DFT results

Crystal; Symmetry; Case; Theory; Remark; Result
Sc-doped polar orthorhombic HfO2 (Pca2₁) with Sc on 6.25% of cation sites and charge-compensating vacancies on 1.56% of O sites; -; ε_xx = ε_yy = -1% referred to the polar phase's (001) plane, this phase's own lowest-energy orientation, one SQS realization, Hf30Sc2O63; LDA; not checked against measurements; "shortest edge of the pseudocubic cell 4.927 Å; middle edge of the pseudocubic cell 5.043 Å; longest edge of the pseudocubic cell 5.123 Å"
amorphous indium gallium zinc oxide with an atomic ratio of In:Ga:Zn = 5:1:6; -; "In atom (bonded to 5 O; to 4 O without the defect; 2.86 Å from the defect) at an O vacancy holding two H (charge 0; as one H on metal and a hydroxyl; the missing O was bonded to 2 In and 1 Ga; nearest metals Ga at 1.9 Å, In at 2.3 Å, In at 2.5 Å, Zn at 3.2 Å and Zn at 3.8 Å)"; r²SCAN; "such values missed their lab check, which had only other elements; a learned potential made the glass; it may ionize in a larger cell"; "quadrupole coupling C_Q of ¹¹⁵In 157 MHz; field-gradient asymmetry η 0.67"
hydroxylated (0001) surface of α-Al2O3 with a bridging OH density of 15.3 nm⁻²; -; "C atom (in a molecule with no bond to the surface; bonded to 3 H and C) of intact adsorbed SiMe3(OEt), areal coverage of 0.73 per square nanometer"; PBEsol ΔSCF on r2SCAN+rVV10 geometries; not checked against measurements; core-level C 1s binding-energy shift (relative to C bonded to 3 H and C in gaseous SiMe3(OEt)) -0.87 eV
(10-10) face of beta-Si3N4 carrying 4.5 NH2 sites and 4.5 NH sites per nm²; -; band of the Si-N stretch of NH bonded to Hf and Si (one mode per cell) at the reacting site after the step N-H* + Hf(NMe2)4 → N-Hf(NMe2)3* + HNMe2, A_cell = 1.3 nm²; r2SCAN+rVV10; "such values missed their lab check in r2SCAN+rVV10; the product may have lower forms"; harmonic wavenumber 900 cm-1
alpha-cristobalite SiO2 (101) surface carrying 4.9 × 10¹⁴ single silanols/cm²; -; gain peak (mostly the rock of CH3 bonded to O) in the infrared difference spectrum (after less before, reacting groups only, field normal to the surface, 20 cm-1 line width) of the step O-H* + Hf(MeCp)2Me(OMe) → O-Hf(MeCp)Me(OMe)* + MeCpH, A_cell = 1.6 nm²; r2SCAN+rVV10; "not checked against measurements; the product may have lower forms"; infrared intensity gained (per cell, as that of one line of the same height) 3.6 km/mol
gas-phase dissociative ionization e⁻ + Zr(SiH3)(NMe2)3 → Zr(NMe2)3 + SiH3⁺ + 2 e⁻; -; -; r2SCAN-D4//ωB97X-D3(BJ); not checked against measurements; thermochemical threshold energy at 0 K 11.03 eV
rutile GeO2; P4_2/mnm, no. 136; nearest-neighbor N_{O}–N_{O} pair, charge -1, spin 1/2, about C1 symmetry, nucleus: N with 3 Ge at 1.82 to 1.83 Å, part of the defect, 2.7 Å from the atom with the most spin; HSE06; -; net p spin on the atom (in its PAW sphere) 0.061 electrons
formation of CH3* and OH* from CH3OH* on ruthenium (10-15) precovered with C2H5 at an areal density of 5.9 × 10¹⁴ cm⁻²; -; lateral cell area: 1.35 nm²; rev-vdW-DF2; "this method missed its lab check on clean surfaces' barriers; the layer has a lower arrangement that the search missed; the search may have missed a lower arrangement of the layer; the clean surface was searched harder than the layer"; energy of the transition state less that on the clean surface, both relative to the gas 0.85 eV